Calculated properties

amorphous HfO2 with 6.7 OH per nm², reaction O-H* + Hf(MeCp)2Me(OMe) → O-Hf(MeCp)2(OMe)* + CH4 (Hf(MeCp)2Me(OMe) = methoxo(methyl)bis(methylcyclopentadienyl)hafnium) at a full inhibitor layer of ethanol (bound by EtOH + OH* → C2H5O* + H2O; 5.9 per nm²), less one molecule per cell,, 1.19 nm² cell | r2SCAN+rVV10 (remark: a spectator ligand has slipped on or left its metal; one patch of a glass that a learned potential made) | H–C distance between the reacting atoms in the transition state 1.48 Å | Hf–O distance between the reacting atoms in the transition state 2.34 Å | O–H distance between the reacting atoms in the transition state 1.12 Å | Hf–C distance between the reacting atoms in the transition state 2.41 Å